{"compound": "SiO2 (amorphous, densified)", "system": "one triplet O2 molecule, one supercell's bottleneck, ring window of 9 Si + 9 O atoms, centered 2.08 Å from the nearest atom of the guest-free host, minimum contact distance d(O–O) = 2.34 Å", "method": "transition-state theory on r²SCAN+rVV10", "remark": "not checked against measurements; the glass is a bond-switching model; the search can miss sites where the gas takes an electron or reacts; a lower path may be missing; uncertain by an order of magnitude or more; a real film may be far more permeable", "log₁₀ gas permeability in mol·m/(m²·s·Pa), that cell, dilute limit, 25 °C": -42.0, "log₁₀ gas permeability in mol·m/(m²·s·Pa), that cell, dilute limit, 200 °C": -32.3, "log₁₀ gas permeability in mol·m/(m²·s·Pa), that cell, dilute limit, 400 °C": -27.3, "log₁₀ gas permeability in mol·m/(m²·s·Pa), that cell, dilute limit, 900 °C": -22.2}
{"compound": "non-crystalline HfO2", "system": "one Ar atom, diffusion bottleneck of a single cell, in an Hf5O5 ring, centered 1.59 Å from the closest atom of the guest-free glass, closest contact d(Ar–O) = 2.48 Å", "method": "transition-state theory on r²SCAN+rVV10", "remark": "not checked against measurements; a learned potential made the glass; bonds of the glass change; a lower path may be missing; uncertain by an order of magnitude or more; a real film may be far more permeable", "log₁₀ gas permeability in mol·m/(m²·s·Pa), that cell, dilute limit, 25 °C": -104.9, "log₁₀ gas permeability in mol·m/(m²·s·Pa), that cell, dilute limit, 200 °C": -71.3, "log₁₀ gas permeability in mol·m/(m²·s·Pa), that cell, dilute limit, 400 °C": -54.3}